First-principles data

Zr4VIrGa2 in I4/mmm was studied in PBEsol (remark: doubtful: the cell and its end members may not have kept one structure), where its formation energy referenced to the I4/mmm phases of Zr5IrGa2 and V5IrGa2 equals -46.49 meV atom⁻¹.